Within PBEsol on r2SCAN geometries, an extra Cs atom in amorphous SiO2 (charge +1, Fermi level at mid-gap, mean over cells' lowest sites) (remark: not checked against measurements; a learned potential made the glass) is found to have a solution energy (against bulk Cs) of -2.39 eV and a solution energy (against a free Cs atom) of -3.17 eV.
Within DFT (r2SCAN), an In atom (bonded to 5 O and 1 H; to 5 O without the defect; 1.97 Å from the defect) at interstitial H (charge -1; as H on metal; nearest metals Zn at 1.8 Å, In at 2.0 Å, In at 2.1 Å, Zn at 3.2 Å and In at 3.3 Å) in In-Ga-Zn oxide (amorphous, 10:1:1 metal atomic ratio) (remark: such values missed their lab check, which had only other elements; a learned potential made the glass; usually not the lowest form at this charge) is found to have a quadrupole coupling C_Q of ¹¹⁵In of 225 MHz and a field-gradient asymmetry η of 0.20.
Within r2SCAN+rVV10, the etch step (*Si)2CCl2 + HCl(g) → (*Si)CHCl2 + *SiCl (HCl breaking the C-Si back bond; once the site has reacted with 1 Cl2; C in place of the reacting Si atom) on chlorine-passivated Si(100)-2×1 surface with one chlorine atom on each dimer atom (1.18 nm² cell) (remark: includes the strain of a crowded layer; its k-points omit Γ, so the gap may be too wide) is found to have a highest occupied level of the slab (before the step, relative to vacuum) of -6.20 eV and a lowest unoccupied level of the slab (before the step, relative to vacuum) of -4.69 eV.
LuRhIn (Pnma, no. 62) (r2SCAN structure, axes b < a < c) was studied in r2SCAN + SOC, where its ballistic conductance per area (across the (001) plane) equals 0.247 ×10¹⁵ S/m², its ballistic conductance per area (across the (100) plane) equals 0.396 ×10¹⁵ S/m², its ballistic conductance per area (across the (010) plane) equals 0.556 ×10¹⁵ S/m², its ballistic conductance per area (across the (110) plane) equals 0.532 ×10¹⁵ S/m², its ballistic conductance per area (across the (101) plane) equals 0.349 ×10¹⁵ S/m² and its ballistic conductance per area (across the (011) plane) equals 0.512 ×10¹⁵ S/m².
Interstitial nickel in c-boron nitride (charge +2, 2 unpaired electrons, no free-carrier scattering, 1e20 defects/cm³) was studied in PBEsol (partly with r2SCAN force constants) + T-matrix and Boltzmann transport (remark: the same calculation in r2SCAN missed its lab check on dopants that give free carriers; the defect's scattering is probably a little low; leaves out scattering by the defect's spin or reorientation; rough, as a distortion around the defect is nearly unstable), where its lattice thermal conductivity at 200 K equals 379 W/(m K), its lattice thermal conductivity at 400 K equals 227 W/(m K) and its lattice thermal conductivity at 600 K equals 202 W/(m K).
An inhibitor layer of (dimethylamino)trimethylsilane (bound by SiMe3(NMe2) → SiC3H9* + C2H6N*) on Mo(110) with a (2×1) array of threefold-coordinated O adatoms at a coverage of 0.5 ML (1.82 nm² cell) was studied in rev-vdW-DF2//r2SCAN+rVV10 (remark: r2SCAN+rVV10 missed its lab check on layers' densities and losses; sensitive to the site), where its saturation coverage (until sites run out or further molecules gain over 0.6 eV less than the first) equals 1.1 molecules per nm².
Within r2SCAN + transition-state theory with r2SCAN vibrations, Si vacancy in CaSi2 (R-3m) (remark: this method missed its lab check on diffusion in compounds; a lower path may exist; an unusually large prefactor, for which the harmonic approximation is untested) is found to have a log10 of the defect's own diffusion coefficient in cm²/s at 300 °C (along c) of -43.8.
fcc Cu(111) roughened by a compact island of about half a monolayer of its own atoms (89 Å² surface cell) was studied in DFT (r2SCAN) (remark: not checked against measurements), where its fraction of reflected electrons that keep their in-plane wavevector equals 0.34 and its fraction of electrons reflected into another band equals 0.00.
Within ωB97M-V//ωB97X-D3(BJ), gaseous MnCp (name: (cyclopentadienyl)manganese) (remark: not checked against measurements) is found to have a vertical electron affinity of 0.60 eV, an adiabatic electron affinity of 0.77 eV and an anion vertical detachment energy of 1.37 eV.
a neutral V atom interacting with a neutral Cr atom in vacuum (lowest electronic state found, head-on collision, by centre-of-mass energy) was studied in scalar-relativistic r2SCAN (remark: not checked against measurements; r2SCAN's free V atom has a configuration that isn't the lowest in CCSD(T)), where its distance of closest approach (at 1 eV) equals 1.438 Å, its distance of closest approach (at 3 eV) equals 1.352 Å, its distance of closest approach (at 10 eV) equals 1.229 Å, its distance of closest approach (at 30 eV) equals 1.076 Å and its distance of closest approach (at 100 eV) equals 0.872 Å.
Within DFT (r2SCAN), the Σ33 (225)[1-10] symmetric tilt grain boundary in fcc Au (remark: this method missed its lab check; may include another fault beside the boundary; a lower structure may exist; may depend on the cell's size) is found to have a grain boundary energy of 0.259 J/m² and an excess volume per area of 0.17 Å.
Within harmonic transition-state theory on optB88-vdW//rev-vdW-DF2, the SiI₂CH₂CHCH₂* fragmentation step giving CH₂CHCH₂* + SiI₂* on a NiSi(111) slab with an Ni/Si mixed termination (remark: the same calculation in rev-vdW-DF2 missed its lab check on barriers; the surface itself rearranges; a bond is so stretched that an adsorbate may be little more than its pieces; no saddle was found on the path) is found to have a log10 of the backward rate constant in s⁻¹ (300 °C, per site at unit coverages) of -1.7.